Simulation summary

Q: What does HSE06 on r2SCAN+rVV10 geometries give for the AbA CaC configuration of single-layer WSSe atop single-layer WSe$_2$ with the S face of the S-W-Se sandwich in contact (sites lettered from the bottom, anions in capitals, strained to a common lattice) (remark: not checked against measurements)?
A: The calculated band gap is 1.25 eV.

Q: What does scalar-relativistic r2SCAN give for a two-atom system of uncharged P and Tc in free space (lowest electronic state found, spin-unrestricted)?
A: The net number of unpaired spins (0.5 Å apart) is 0.00, the net number of unpaired spins (0.6 Å apart) is 2, the net number of unpaired spins (0.7 Å apart) is 2, the net number of unpaired spins (0.8 Å apart) is 2, the net number of unpaired spins (0.9 Å apart) is 2 and the net number of unpaired spins (1 Å apart) is 0.00.

Q: What does DFT-PBEsol give for fluorine in an interstitial position in Ni (space group Fm-3m) (in the lowest form on its migration path) (remark: the same calculation in RPBE missed its lab check)?
A: The relaxation volume is 14.2 Å³.

Q: What does ωB97X-D3(BJ) give for gaseous InMe2(NSi2H6) (name: (disilylamido)dimethylindium)?
A: The In-C distance (center to ligand) is 2.129 Å, the In-N distance is 2.071 Å, the C-In-C angle is 137 degrees and the C-In-N angle is 112 degrees.

Task: estimate the transition-state theory on r2SCAN+rVV10 result for dicarbonyl(methylcyclopentadienyl)(nitrosyl)molybdenum adsorbed on a full inhibitor layer of acetic acid (bound by AcOH → C2H3O* + O* + ½ H2; 3.9 per nm²), less one molecule per cell, on Mo(110) (clean surface) (1.54 nm² cell) (remark: not checked against measurements; with estimated vibrations).
Answer: Arrhenius activation energy of molecular desorption (250 °C) 2.77 eV, log10 of the prefactor of molecular desorption in s⁻¹ (250 °C) 21.4, log10 of the rate constant of molecular desorption in s⁻¹ (150 °C) -11.6, log10 of the rate constant of molecular desorption in s⁻¹ (250 °C) -5.3 and log10 of the rate constant of molecular desorption in s⁻¹ (350 °C) -1.1

Q: What does ωB97M-V//ωB97X-D3(BJ) give for gaseous Ni(OMe)2 (name: dimethoxonickel) (remark: spin-contaminated)?
A: The O 2p share of the orbital emptied by vertical ionization is 70 %, the Ni 3d share of the orbital emptied by vertical ionization is 15 %, the H 1s share of the orbital emptied by vertical ionization is 11 % and the root-mean-square radius of the orbital emptied by vertical ionization is 1.5 Å.

Q: What does ωB97M-V//r2SCAN+rVV10 with a CCSD(T) cluster correction give for the reaction AsH3(g) + Cl* → AsH2* + HCl(g) (exchange with a surface group; the two bonds swap partners) at a surface Ge atom next to Ge on Cl-terminated Si(001)-(2×1) (2.36 nm² cell) (remark: not checked against measurements)?
A: The activation barrier (from the adsorbed state) is 0.86 eV, the transition-state energy (relative to the separated reactants) is 0.71 eV and the reverse barrier (from the adsorbed products) is 0.68 eV.

Task: estimate the r2SCAN-D4/SMD//B3LYP-D4 with 12 explicit outer waters result for the aqueous equilibrium [Co(H2O)6]²⁺ + C6H5O3⁻ ⇌ [Co(C6H5O3)(H2O)4]⁺ + 2 H2O (ligand, in any protonation state: maltolate) (remark: the same calculation in ωB97M-V/SMD missed its lab check; the method's mean absolute error on like measurements is 1.9 log units).
Answer: log10 of the binding constant at 25 °C 9.2

Q: What does r2SCAN+rVV10 give for borazine adsorbed on α-cristobalite SiO2(101) with 4.9 single silanols per nm² (coverage 0.61 per nm², intact)?
A: The shortest hydrogen bond (O-H···N, from the surface's H to the acceptor) is 2.03 Å and the largest change in B-N bond length on adsorption is 0.013 Å.

Task: estimate the binary-encounter-Bethe (BEB) theory on Hartree-Fock orbitals with an ωB97M-V threshold result for gaseous MoEt (name: ethylmolybdenum) (remark: not checked against measurements; Hartree-Fock's electronic state may differ from DFT's).
Answer: total electron-impact ionization cross section at 8 eV 0.248 Å², total electron-impact ionization cross section at 10 eV 0.811 Å², total electron-impact ionization cross section at 12 eV 1.88 Å², total electron-impact ionization cross section at 15 eV 3.52 Å², total electron-impact ionization cross section at 20 eV 6.24 Å² and total electron-impact ionization cross section at 30 eV 9.55 Å²

Q: What does PBE0-D3(BJ) on r2SCAN+rVV10 geometries give for the reaction Si-O + NH3 → Si-NH2 + H-O of one molecule with one Si-O bond in Si$_{28}$B$_6$P$_4$O$_{75}$ glass (a borophosphosilicate with Si, B and P in the atomic proportions 14:3:2) (at one 1.61 Å bond picked as typical, with the attacked Si bonded to 4 O, and the leaving O to 2 Si at an angle of 150° to the bond) (remark: not checked against measurements; the glass is a bond-switching model; other bonds change too)?
A: The energy of the molecule beside the bond before it reacts (relative to the free gas and the empty glass) is -0.38 eV.

Q: What does RPBE ΔSCF on r2SCAN+rVV10 geometries give for a C atom (bonded to 2 C and F; one of 2 alike) of intact adsorbed hexafluorobutadiene on clean NiSi(010) slab (Miller indices referred to the Pnma cell with b shortest) (coverage 0.89 per nm²) (remark: not checked against measurements; the thin slab distorts; the surface is metastable, as it has a lower form; at best metastable, as a reacted form is lower)?
A: The core-level C 1s binding-energy shift (relative to C bonded to 2 C and F in gaseous C4F6, after adding the adsorbate-free surface's work function) is -2.96 eV.

Q: What does HSE06 on r2SCAN geometries give for an O atom (bonded to 3 In and 1 Zn; 3.86 Å from the defect) at interstitial H (charge -1; as H on metal; nearest metals Ga at 1.6 Å, Zn at 1.8 Å, Zn at 2.5 Å, Ga at 2.6 Å and Zn at 2.7 Å) in a-InGaZnO$_4$ (cooling rate 3 K/ps) (remark: such values missed their lab check; a learned potential made the glass; usually not the lowest form at this charge)?
A: The quadrupole coupling C_Q of ¹⁷O is 2.30 MHz.

Q: What does rev-vdW-DF2 give for the reaction 2 Al(CH3)2Cl(g) + 1/2 [CoCl2]2(g) + H2(g) → Co(s) + 2 Al(CH3)Cl2(g) + 2 CH4(g) (remark: this method missed its lab check, putting depositions too far uphill)?
A: The electronic reaction energy is -4.08 eV, the reaction free energy with each gas at 1 bar (200 °C) is -3.88 eV, the reaction free energy with each gas at 1 bar (300 °C) is -3.87 eV and the reaction free energy with each gas at 1 bar (400 °C) is -3.86 eV.

Task: estimate the RPBE ΔSCF on r2SCAN+rVV10 geometries result for a surface Ni atom (bonded to 6 Al and 3 Ni, and to 2 N of the adsorbate; 0.1 Å below the adsorbate-free surface's top heavy atom) beside intact adsorbed N2O on NiAl(110) (clean surface) (coverage 1.08 per nm²) (remark: its lab check passed, but had no case like this; at best metastable, as a reacted form is lower).
Answer: core-level Ni 2p3/2 binding energy (from the Fermi level, calibrated to one measured line) 852.58 eV and core-level Ni 2p3/2 binding-energy shift (relative to the substrate's own line) -0.30 eV

Task: estimate the DFT-PBEsol result for monoclinic HfO$_2$ (P21/c) (clamped to the polar phase's (111) plane at +1% biaxial strain, in its own lowest orientation) (remark: not checked against measurements).
Answer: shortest edge of the pseudocubic cell 4.904 Å, middle edge of the pseudocubic cell 5.063 Å and longest edge of the pseudocubic cell 5.281 Å